DFT results

## trigonal ordered AlTe₀.₅Se₀.₂₅S₀.₂₅ (P3m1, #156), +1.6% biaxial strain in the (0001) plane
PBE+D3(BJ) results
remark: without LO-TO splitting
highest zone-center phonon frequency: 450 cm⁻¹

## monoclinic ZrTa₄C₅ (C2/m, #12)
PET-OMat-S (machine-learned potential) results
remark: without LO-TO splitting
highest zone-center phonon frequency: 640 cm⁻¹